Simulation summary

When a 3-layer stack of GaS in AbbA CaaC AbbA stacking (sites lettered from the bottom, anions in capitals) is calculated with optB86b-vdW (remark: not checked against measurements), the lattice constant set equal to that of the freestanding monolayer is 3.592 Å, the interlayer binding energy per unit area per interface is 19.22 meV Å⁻², the electrostatic potential jump from the vacuum below to the vacuum above is 0.0 mV and the out-of-plane polarization P_2D (positive upward) is 0.000 pC/m.